Simulation summary

Compound, Case, Theory, Remark, Peak total electron-impact ionization cross section [Å²]
gaseous SO2Cl, name: chlorodioxosulfur, binary-encounter-Bethe (BEB) theory on Hartree-Fock orbitals with an ωB97M-V threshold, this method missed its lab check, 7.56